[Boltzmann transport at a constant relaxation time (r2SCAN's bands fitted to HSE06's, with spin-orbit coupling)] wurtzite mercuric telluride (space group P63mc): p-type Fermi surface complexity factor N_v*K* at 10²⁰ cm⁻³ and 300 K = 1.1
[r2SCAN+DMFT at 600 K with a fixed double counting, paramagnetic, with an assumed rate for phonons] monoclinic Fe6Si6H (space group P21), double counting: fixed, bands: r2scan, kelvin: 600: ρ_DMFT(600 K) = 485 μΩ-cm